Calculated properties

Q: What does r²SCAN give for the (001) surface plane of AuGa5Ti6 (space group Immm, no. 71) (film thickness 17.7 Å)?
A: The mean distance to the closest neighbouring atom is 2.753 Å, the z_max − z_min of the slab's atomic positions is 16.05 Å and the minimum distance between any two atoms is 2.725 Å.

Q: What does BLYP give for the (100) surface of HfRuSi (space group Pnma) (15.9 Å film) (remark: doubtful: it includes the strain energy of another functional's geometry)?
A: The surface energy σ is 2.12 J/m2.

Task: estimate the HSE result for the (001) surface plane of HoO4V (space group I41/a, no. 88) (film thickness 11.1 Å).
Answer: net spin moment 0.67 μB per atom

Task: estimate the r²SCAN result for Sb substituting for Sn in ZrSnSe4 (space group I-4) (1 in 5).
Answer: cell spin magnetic moment 1 μ_B and largest atomic spin magnetic moment 0.101 μ_B

Q: What does PET-OMat-S (machine-learned potential) give for ordered Sr0.5Ca0.5MgAg2 (space group Pmm2, no. 25)?
A: The bulk modulus K is 29 GPa.

Q: What does HSE give for Al6Ir5 (space group C2/m, no. 12)?
A: The D(E) averaged from about 0.4 eV below to about 0.4 eV above E_F is 0.197 states/eV per atom.

Task: estimate the HSE result for Si-site Ga in CCeMo2Si2 (space group P4/mmm, no. 123) (1 in every 8 substituted).
Answer: D(E) averaged from about 0.4 eV below to about 0.4 eV above E_F 0.521 states/eV per atom

Task: estimate the r²SCAN result for Cu substituting for Ag in trigonal silver fulminate (AgNCO) (space group R-3) (1 in 6).
Answer: unit-cell edge length c 5.647 Å, mean dopant–neighbour distance over the 2 closest atoms 1.904 Å and relative change in volume per atom -4.059 %

Task: estimate the GGA-PBEsol result for the (110) surface of CoSn4 (space group Ccce) (10.9 Å film).
Answer: D(E) averaged from about 0.2 eV below to about 0.2 eV above E_F 0.519 states/eV per atom

Q: What does PET-OMAD-S (machine-learned potential) give for Ga-site Al in AuGa2Zr (space group P4/mmm, no. 123) (1 in every 16 substituted)?
A: The energy of substitution is -0.07 eV.

Q: What does HLE17 give for La-site Ca in Ba2LaO6Ta (space group R-3, no. 148) (1 in every 4 substituted)?
A: The cell spin magnetic moment is 1 μ_B and the largest atomic spin magnetic moment is 0.097 μ_B.

Task: estimate the r²SCAN+rVV10 result for the (110) surface plane of CoRh4 (space group I4/m, no. 87) (film thickness 8.3 Å).
Answer: net spin moment 1.10 μB per atom

Task: estimate the GGA-PBEsol result for neutral Ti on the Nb site in CNbTi (space group R-3m, no. 166) (24-atom supercell).
Answer: D(E) averaged from about 0.4 eV below to about 0.4 eV above E_F 0.649 states/eV per atom

Q: What does r²SCAN give for a neutral Sn vacancy in SnGe5C2 (space group P1) (32-atom cell)?
A: The D(E) averaged from about 0.4 eV below to about 0.4 eV above E_F is 0.167 states/eV per atom.

Q: What does r²SCAN+D3(BJ) give for neutral interstitial Rh in Ge2HfRh3 (space group P63/mmc, no. 194) (vs. pure elements, 36 atoms/cell)?
A: The formation enthalpy is 1.93 eV.

Task: estimate the PET-OMat-S (machine-learned potential) result for BeCdP4Si2 (space group Ama2, no. 40).
Answer: mean atomic volume 19.5 A^3/atom

Task: estimate the GGA-PBEsol result for Y2PdGe (space group P21/m).
Answer: bulk modulus K 88 GPa

Task: estimate the HSE result for a neutral Hf-on-Rh antisite in HfRh4Zn2Ga (space group P4/mmm) (32-atom cell, from the pure elements) (remark: doubtful: it includes the strain energy of another functional's geometry).
Answer: formation enthalpy 2.84 eV

Q: What does PET-MAD-S 1.6 (machine-learned potential) give for Mg3YLu2Ir2Au (space group Amm2)?
A: The polycrystalline shear modulus in the Voigt-Reuss-Hill approximation is 33.10 GPa, the Young's modulus E in the Hill approximation is 88.63 GPa, the maximum zone-centre vibrational frequency of the computational cell is 313.2 1/cm, the ΔH_mix relative to Mg3Y3Ir2Au (P-62m) and Mg3Lu3Ir2Au (P-62m) is -2.025 meV/atom, the Poisson's ratio (Voigt–Reuss–Hill average) is 0.339 and the longitudinal sound velocity v_l (polycrystalline) is 3.691 km/s.

Task: estimate the optB88-vdW result for the (10-10) surface plane of ordered Pb2CdSe2.5Te0.5 (space group P-3m1, no. 164) (film thickness 11.0 Å).
Answer: calculated band gap E_g 0.73 eV

Q: What does GGA-PBEsol give for the (100) surface of WVO4 (space group Pmn21) (4.2 Å film)?
A: The D(E) averaged from about 0.2 eV below to about 0.2 eV above E_F is 0.427 states/eV per atom, the spin polarization around the Fermi energy is -42.57 % and the largest atomic spin magnetic moment is 0.668 μ_B.

Q: What does GGA-PBEsol give for the (10-11) surface plane of MnSn (space group P6/mmm, no. 191) (film thickness 7.4 Å)?
A: The work function φ is 4.39 eV.

Task: estimate the r²SCAN result for cubic spinel Ge3N4.
Answer: empirical Vickers hardness estimate 27.19 GPa, longitudinal sound velocity v_l (polycrystalline) 8.646 km/s, polycrystalline transverse sound velocity 5.246 km/s and Debye temperature Θ_D from the average sound velocity 802.9 K
In experiments on Ge3N4 (Fd-3m), the Vickers hardness is 28 GPa (γ, spinel).

Q: What does HISS give for the (100) surface plane of S2SnSr (space group P21/m, no. 11) (film thickness 8.4 Å)?
A: The calculated minimum direct energy gap is 2.267 eV.